According to r²SCAN, LaMnGe2 (space group Cmcm) has an atomic volume of 21.3 Å3/atom.
According to r2SCAN+rVV10, Y4SiI5 (space group C2/m) has an absorption cross section per unit volume of a small sphere in water from 400 to 700 nm of 15 μm²/μm³ and an absorption cross section per unit volume of a small sphere in water from 700 to 1350 nm of 9.3 μm²/μm³.
According to r²SCAN, Y2NiCu2 (space group C2/m) has a per-atom electron population of the occupied Y(4d) states of 2.2, a DOS-weighted average of E − EF over occupied Y 4d states of -2.16 eV, a per-atom electron population of the occupied Ni(3d) states of 8.9, a DOS-weighted average of E − EF over occupied Ni 3d states of -1.75 eV, a per-atom electron population of the occupied Cu(3d) states of 9.7 and a DOS-weighted average of E − EF over occupied Cu 3d states of -3.34 eV.
According to r2SCAN+U, Li4Co2OF7 (space group Pc) has a mean Bader effective charge QB of Li of 0.92 e, a mean Bader effective charge QB of Co of 1.64 e, a mean Bader effective charge QB of O of -1.12 e and a mean Bader effective charge QB of F of -0.83 e.
According to r2SCAN shifted to the HSE06 gap, InCrO4Cl (space group C2/m) has a n (λ = 589 nm, E at 21° to a) of 2.06, an index of refraction for b-polarized light (589 nm) of 2.07 and a n (λ = 589 nm, E at 48° to c) of 2.10.
At the r2SCAN+U level, MgFeSi2O6 (space group C2/c) shows an average Bader volume of Mg of 5.0 Å^3, an average Bader volume of Fe of 9.5 Å^3, an average Bader volume of Si of 2.8 Å^3 and an average Bader volume of O of 15.2 Å^3.
At the r2SCAN shifted to the HSE06 gap level, Hg2Nb2O7 (space group Fd-3m) shows a long-wavelength index of refraction of 2.44, an electronic dielectric constant of 5.93, a 589 nm refractive index of 2.58, a photon energy at which the direct absorption coefficient reaches 1 μm⁻¹ of 2.69 eV, a calculated absorption onset relative to the band gap of 0.63 eV and a photon energy at which the direct absorption coefficient reaches 10 μm⁻¹ of 3.77 eV.
According to r2SCAN+rVV10 shifted to the HSE06 gap, Cs2PaI4Br2 (space group C2/m) has a photon energy at which the direct absorption coefficient reaches 1 μm⁻¹ of 4.28 eV, a calculated absorption onset relative to the band gap of 1.01 eV, a photon energy at which the direct absorption coefficient reaches 10 μm⁻¹ of 5.39 eV, an α_dir(589 nm) of 0.00 per μm and a photovoltaic efficiency limit of a 0.5 μm film from direct optical transitions of 0.0 %.